Computed values

Q: What does r2SCAN with semicore states give for an O atom (bonded to 1 In, 2 Ga and 1 Zn at 1.87 to 2.17 Å) in InGaZnO4 with an amorphous structure (quenched sample no. 4, free of defects) (remark: such values missed their lab check; a learned potential made the glass)?
A: The ¹⁷O quadrupolar coupling constant C_Q is 3.51 MHz.